Simulation summary

Sn4Mg2Sr (space group P-1, #2) / r²SCAN / DOS within ~0.4 eV of E_F: 0.364 states/eV per atom
Ga6Te4SeS, neutral missing Te atom (site 4 of 4) in a sheet, 60-atom host supercell / r²SCAN (remark: doubtful) / ionization potential (IP): 5.62 eV
SrKBr3 (space group R-3, #148), neutral missing Sr atom, supercell size: 30 atoms, reference: pure elements / HSE06 / energy of formation: 8.04 eV
ordered MoS0.5SeTe0.5, neutral missing Mo atom (next to 2 S, 2 Se and 2 Te) in a sheet, supercell size: 36 atoms, reference: pure elements / PET-MAD-S 1.6 (machine-learned potential) / energy of formation: 4.17 eV